Calculated properties

According to DFT (r2SCAN), La on Hf's site next to Ta on Hf's site in HfZrO4 [Pc] (an ordered alloy, in its lowest form at each charge) (remark: the spin is unsure; its two charges lie on unlike sites or axes; not checked against measurements) has an ε(-/2-) − E_v of 4.28 eV, a d(E_T − E_V)/dp, -1/-2 level of 4 meV/GPa and a pressure coefficient of the depth of the (-1/-2) charge transition level below the conduction band edge of 9 meV/GPa.
According to hybrid DFT (HSE06), the Mg-Si pair (Mg_Si–Si_C) in 4H-SiC [P63mc] (Si at the h site, C at the k site, total moment 1 μB for q = +1 and 0 μB for q = 0, metastable geometry for q = 0) (remark: it has rearranged away from the named sites; one charge is never the lowest (negative U)) has an ε(+/0) − E_v of 0.87 eV and an E_c − ε(+/0) of 2.27 eV.
At the G₀W₀@r²SCAN + r²SCAN relaxation energies level, an interstitial Au atom (Au_i) in luzonite-type Ga3AlAs4 (ordered phase of the alloy) (remark: a lower state may be missing; spin-orbit coupling matters here, and is left out; less sure for a partly filled d or f shell; not converged with the cell's size; not checked against measurements) shows an ε(+/-) − E_v of 1.34 eV.
According to DD-PBE0 on r²SCAN geometries, interstitial W in a-SiCN:H with 39 at.% H (mean of per-cell minimum-energy sites) (remark: not checked against measurements; the glass is a bond-switching model; this method may prefer other sites) has an ε(3+/2+) − E_v of 0.52 eV.
At the HISS level, an Al vacancy defect (v_Al) in theta-Al2O3 (4-fold O-coordinated Al site, mean distance 1.77 Å, total magnetic moment 1 μB for q = -2 and 0 μB for q = -3) (remark: an unsure charge correction; this method missed its lab check) shows an ε(2-/3-) − E_v of 3.09 eV and an E_c − ε(2-/3-) of 4.75 eV.
At the r²SCAN with HSE06 band edges level, La-site Ir (Ir_La) in A-type La2O3 (remark: spin-orbit coupling matters here, and is left out; less sure for a partly filled d or f shell; r2SCAN misplaces the host's 4f levels; the host's gap may be too narrow) shows an ε(0/-) − E_v of 2.70 eV, an E_c − ε(0/-) of 2.59 eV, an ε(-/2-) − E_v of 3.06 eV and an E_c − ε(-/2-) of 2.22 eV.
According to r²SCAN with HSE06 band edges, an interstitial Pt atom (Pt_i) in GaAl3P4 [P-43m] (ordered phase of the alloy) (remark: a lower state may be missing; spin-orbit coupling matters here, and is left out; less sure for a partly filled d or f shell; a charge may not be stable) has an ε(2+/+) − E_v of 0.12 eV and an E_c − ε(2+/+) of 2.18 eV.
At the PBEsol on r²SCAN geometries level, an extra Mg atom in amorphous Y2O3 (mean over cells' lowest sites) (remark: not checked against measurements; a learned potential made the glass; charge or spin leaves the guest in some cells; a charge between them is left out, as it didn't stay on the guest) shows an ε(2+/0) − E_v of 3.27 eV.
According to hybrid DFT (HSE06), Y-site Zn (Zn_Y) in cubic Y2O3 [Ia-3] (6-fold O-coordinated Y site, mean distance 2.28 Å, total magnetic moment 1 μB for q = -2 and 0 μB for q = -3) (remark: it has rearranged away from the named sites; one charge is never the lowest (negative U)) has an ε(2-/3-) − E_v of 5.14 eV and an E_c − ε(2-/3-) of 0.52 eV.
At the DD-RSH-CAM level, Ga-site Pb (Pb_Ga) in zinc-blende GaP [F-43m] (remark: spin-orbit coupling matters here, and is left out; a charge may not be stable; this method missed its lab check) shows an ε(+/0) − E_v of 1.77 eV, an E_c − ε(+/0) of 0.54 eV, an ε(0/-) − E_v of 1.99 eV and an E_c − ε(0/-) of 0.32 eV.
At the hybrid DFT (HSE06) level, the N-S pair (N_O–S_O) in B4 ZnO (ground-state configuration in each charge state) (remark: its two charges lie on unlike sites or axes; not checked against measurements) shows an ε(0/-) − E_v of 1.67 eV, a d(E_T − E_V)/dp, 0/-1 level of 0 meV/GPa and a pressure coefficient of the depth of the (0/-1) charge transition level below the conduction band edge of 16 meV/GPa.
At the hybrid DFT (HSE06) level, the Al-Al pair (Al_Zn–Al_Zn) in ZnTe [F-43m] (ground-state configuration in each charge state) (remark: the pair may not be bound; not checked against measurements) shows an ε(2+/0) − E_v of 1.75 eV, a d(E_T − E_V)/dp, +2/0 level of -24 meV/GPa and a pressure coefficient of the depth of the (+2/0) charge transition level below the conduction band edge of 134 meV/GPa.